Simulation summary

V2Mo7 (P-3m1), neutral N interstitial, 36-atom cell by r2SCAN+rVV10+SOC → mean density of states in a window of roughly ±0.4 eV centred on E_F 0.545 states/eV per atom